## HfTi2Ga2 in P4/mbm, (100) surface, 10.8 Å film
r2SCAN+SOC results
density of states within about 0.2 eV of the Fermi level: 1.097 states/eV per atom

## InPd2Y2 in No. 127, (100) surface, 11.5 Å slab
r2SCAN+SOC results
density of states within about 0.2 eV of the Fermi level: 0.562 states/eV per atom

## AgZrHf in No. 129, (100) surface, 7.7 Å slab
HSE results
density of states within about 0.2 eV of the Fermi level: 0.532 states/eV per atom

## Pt2FeW in No. 123
HSEsol results
density of states within about 0.2 eV of the Fermi level: 0.308 states/eV per atom
spin polarisation near the Fermi level: -13.14 %
largest spin moment on one atom: 3.466 μB

## Rh4CrTi5 in No. 123, (110) surface, 4.2 Å slab
r²SCAN results
remark: doubtful
density of states within about 0.2 eV of the Fermi level: 1.056 states/eV per atom

## La2GaAl5 in Amm2
r²SCAN results
remark: doubtful
density of states within about 0.2 eV of the Fermi level: 0.278 states/eV per atom

## Sn2La5Ge in No. 55, (010) surface, 19.0 Å slab
vdW-DF2 results
density of states within about 0.2 eV of the Fermi level: 1.129 states/eV per atom

## η-Sn4Au in No. 68, (001) surface, 9.8 Å slab
optB88-vdW results
remark: doubtful
density of states within about 0.2 eV of the Fermi level: 0.423 states/eV per atom

## PdRhLaSbAs, (100) slab, ≈9-Å-thick layer with the outermost Rh substituted by Ni, indices in the ordered crystal's lattice basis
GGA-PBEsol results
density of states within about 0.2 eV of the Fermi level: 0.565 states/eV per atom

## Zn5Sc4Sr, (110) slab, ≈7-Å-thick layer with the outermost Sr substituted by Ba, indices in the ordered crystal's lattice basis
vdW-DF3-opt1 results
density of states within about 0.2 eV of the Fermi level: 0.918 states/eV per atom

## Al2Pt3Sc in No. 194, (10-10) surface, 7.4 Å slab
r2SCAN+SOC results
density of states within about 0.2 eV of the Fermi level: 0.631 states/eV per atom

## Pd7Pt2 in No. 189, (10-10) surface, 13.1 Å slab
HSE results
density of states within about 0.2 eV of the Fermi level: 1.128 states/eV per atom

## ScNiCu in Cmcm
LDA results
density of states within about 0.2 eV of the Fermi level: 0.713 states/eV per atom

## UAs2 in Pnma, (010) surface, 5.7 Å film
GGA-PBEsol results
density of states within about 0.2 eV of the Fermi level: 1.985 states/eV per atom
spin polarisation near the Fermi level: 97.14 %
largest spin moment on one atom: 1.424 μB

## ZrHfAsP in No. 160
HSE results
density of states within about 0.2 eV of the Fermi level: 0.083 states/eV per atom

## Sc2N in No. 141, (001) surface, 9.5 Å slab
GGA-PBEsol results
density of states within about 0.2 eV of the Fermi level: 0.961 states/eV per atom

## InNb4C2Se in No. 187, (11-20) surface, 8.1 Å slab
HSE results
density of states within about 0.2 eV of the Fermi level: 0.361 states/eV per atom

## TcAg2I6 in No. 148, two-dimensional structure, 2L
HSE results
remark: doubtful: the average over energy may be far from the value at the Fermi level itself, and can even change the other way
density of states within about 0.2 eV of the Fermi level: 0.809 states/eV per atom

## tetragonal CsO2, (001) surface, 10.7 Å slab
GGA-PBEsol results
density of states within about 0.2 eV of the Fermi level: 2.320 states/eV per atom

## Ta2Rh3 in Fdd2
r²SCAN results
density of states within about 0.2 eV of the Fermi level: 0.641 states/eV per atom

## Al5RhIr4 in No. 123, (110) surface, 8.5 Å slab
LDA results
density of states within about 0.2 eV of the Fermi level: 0.421 states/eV per atom

## Ir3W, (100) slab, ~9 Å thick ({0001} of the parent hexagonal lattice), outermost Ir replaced by Rh
GGA-PBEsol results
density of states within about 0.2 eV of the Fermi level: 0.989 states/eV per atom

## CuY2Se in No. 63, (100) surface, 15.4 Å slab
vdW-DF3-opt1 results
density of states within about 0.2 eV of the Fermi level: 0.796 states/eV per atom

## Ir in No. 194, (0001) surface, 4.4 Å slab
r2SCAN+SOC results
density of states within about 0.2 eV of the Fermi level: 1.448 states/eV per atom